Calculated properties

r2SCAN+U predicts that monoclinic MgTiO(BO₃) (P2₁/c) has an electron effective mass along a of 1.9 mₑ.
r2SCAN+U gives orthorhombic LiMn(HPO₄)₂ (P2₁2₁2) an electron effective mass along c of 1.2 mₑ, a m_e* along b of 3.7 mₑ and an electron effective mass along a of 4.6 mₑ.
DFT (r2SCAN) gives Na3Sc3TeS8 (R-3m) an electron mass m* in the basal (ab) plane of 0.99 mₑ and an electron effective mass along c of 1.8 mₑ.
r2SCAN+rVV10 predicts that monoclinic KZnGaBr₄ (P2₁/m) has an effective mass m_n* for electrons 11° away from [101̄] of 0.64 mₑ, a m_e* along b of 0.70 mₑ and an electron effective mass m* along a direction tilted 20° from the reciprocal axis a* of 1.3 mₑ.